First-principles data

LAK predicts that Cd2Hg2SSe3 (Amm2) (remark: doubtful: it includes the strain energy of another functional's geometry) has a formation energy referenced to the Amm2 phases of Cd$_{4}$SSe$_{3}$ and Hg$_{4}$SSe$_{3}$ of 4.027 meV atom⁻¹.
LAK gives orthorhombic HgCd$_{3}$SSe$_{3}$ (Amm2) (remark: doubtful: it includes the strain energy of another functional's geometry) a formation energy referenced to the Amm2 phases of Cd$_{4}$SSe$_{3}$ and Hg$_{4}$SSe$_{3}$ of 7.535 meV atom⁻¹.